Zr3Ni6Si2 (Im-3m) was studied in DFT (r2SCAN) (remark: the magnetic order is undecided), where its site magnetic moment (max.) equals 0.14 Bohr magnetons, its volume magnetization μ_0M equals 0.07 T, its abs(P(E_F)) equals 35 % and its energetic preference for ferromagnetism over the lowest-lying alternative ordering equals 2 meV per magnetic atom. Within DFT (r2SCAN), LiMgOF (P4/mmm) is found to have a mean atomic volume of 8.8 A^3/atom. Interstitial H in AlSeBr7 (Pc) was studied in the study of a defect in DD-RSH-CAM (with r2SCAN+rVV10's lattice and size correction), where its defect acceptor ionization energy E_A − E_V from DD-RSH-CAM equals 2.57 eV, its depth of the deepest CTL from the closest band edge (DD-RSH-CAM functional) equals 2.01 eV, its interstitial H donor level below the CBM (DD-RSH-CAM) equals 2.69 eV and its H⁺ interstitial formation energy for E_F at the top of the valence band (DD-RSH-CAM, chemical potential set by H2 gas) equals -0.92 eV. Zr6ON5 (C2/m) was studied in DFT (r2SCAN), where its volumetric mass density equals 7.25 g/cm^3, its energy above the lowest-energy combination of other phases equals 53 meV/atom, its cohesive energy equals 7.14 eV/atom and its electronic density of states at the Fermi level N(E_F) equals 0.37 per eV per atom. MgSi4C4O(0001) surface (P-3m1) was studied in r2SCAN+rVV10 (remark: may be polar), where its surface energy per unit area equals 3.50 J/m2. Within HSE06 with spin-orbit coupling where it matters, at 300 K, plumbous iodide (Cccm) (carriers: holes) is found to have a valence-band DOS effective mass m_d* from HSE06 of 0.73 m_e. Nb4Ge4Sb3Te (P4mm) was studied in DFT (r2SCAN), where its net magnetization equals 0.00 μB per atom. InAlP2 (P-4m2) was studied in hybrid DFT (HSE06), where its ΔH_f equals -0.52 eV/atom. Within DFT (r2SCAN), Ba3Ho2O5Cl2 (I4/mmm) is found to have a volumetric mass density of 6.15 g/cm^3 and an energy above the lowest-energy combination of other phases of -3 meV/atom. Mg2HgAs2 (Ibca) was studied in hybrid DFT (HSE06), where its calculated energy gap equals 0.63 eV. Within DFT (r2SCAN), Ti2GaSi3 (Pmma) is found to have a mean atomic volume of 14.6 A^3/atom. dolomite-type MgSn(BO3)2 was studied in a calculation of effective masses (r2SCAN on HSE06's structure, without spin-orbit coupling), where its electron density-of-states effective mass equals 0.74 m_e, its hole density-of-states effective mass equals 12.97 m_e, its ⟨m_h*⟩ equals 3.40 m_e, its smallest splitting between the lowest and next conduction bands near the conduction band minimum equals 2.67 eV, its m*_e along the lightest axis equals 0.58 m_e and its electron effective mass in the heaviest direction equals 1.36 m_e.